Computed values

crystal & system & functional & activation barrier from reactants adsorbed at infinite separation [eV] \\
\hline
the reaction Cu(hfac)* + O* → Cu(CF3C(O)CC(CF3)O)* + OH* on Cu(111) & hfac: hexafluoroacetylacetonate & RPBE//rev-vdW-DF2 & 2.45 \\